Computed values

crystal; symmetry; system; functional; workfunction [eV]
(110) Ru2NiGeSi2 surface; #123; 4.2 Å thick film; r2SCAN; 4.87